DFT results

hafnon (hafnium(IV) silicate), N dopant on an O site, charge 0, spin 1/2, about Cs symmetry, nucleus: Hf with 7 O at 2.10 to 2.29 Å and 1 N at 2.16 Å, 2.16 Å from the atom with the most spin
functional: r2SCAN on HSE06 geometries
remark: the isotropic part lacks core polarization
isotropic ¹⁷⁷Hf hyperfine coupling a: -26.1 MHz
axial ¹⁷⁷Hf hyperfine coupling b (A∥ = a + 2b): -1.26 MHz

monoclinic hafnium(IV) oxide (space group P2₁/c), Ta at an interstitial site, charge -2, spin 1/2, about C1 symmetry, nucleus: Hf with 7 O at 2.03 to 2.28 Å, 4.32 Å from the atom with the most spin
functional: DD-PBE0 on HSE06 geometries
remark: hardly checked against measurements for such a metal; this charge is never the stable one; the orbital term is left out, and may be large; the isotropic part lacks core polarization
isotropic ¹⁷⁷Hf hyperfine coupling a: 14.3 MHz
axial ¹⁷⁷Hf hyperfine coupling b (A∥ = a + 2b): 0.45 MHz

HfZrO4 (space group Pc), vacancy of O next to a vacancy of O, polar orthorhombic phase, Hf and Zr in alternate (001) planes, charge -1, spin 1/2, on the O site with 2 Hf and 2 Zr at a mean 2.19 Å and the O site with 2 Hf and 2 Zr at a mean 2.19 Å, about C1 symmetry, nucleus: Hf with 7 O at 2.04 to 2.26 Å, 3.5 Å from the atom with the most spin
functional: DD-PBE0 on HSE06 geometries
remark: hardly checked against measurements for such a metal; this charge is never the stable one; the isotropic part lacks core polarization
isotropic ¹⁷⁷Hf hyperfine coupling a: 11.2 MHz
axial ¹⁷⁷Hf hyperfine coupling b (A∥ = a + 2b): -0.45 MHz